Simulation summary

GeO₂ in No. 141 was studied in PBEsol, where its density equals 2.779 g/cm³, its mean distance to the nearest neighbour equals 1.719 Å and its mean distance from Ge to its 4 nearest neighbours equals 1.719 Å. As measured, GeO2 (phase not stated) has a density of 4.228 g/cm³ (298 K).
Within PBE, Sc2AlN3 in C2/m is found to have a lowest optical phonon at the zone centre (negative if imaginary) of 56.21 cm⁻¹.
A neutral C interstitial (Cᵢ) in AlB2-type TiB₂ (24-atom supercell, B-rich conditions) was studied in rSCAN (remark: doubtful: it includes the strain energy of another functional's geometry), where its defect formation energy equals 6.25 eV.
Ga₂TeSe in No. 160 was studied in PBE+D3(BJ), where its volume equals 27.2 Å³/atom.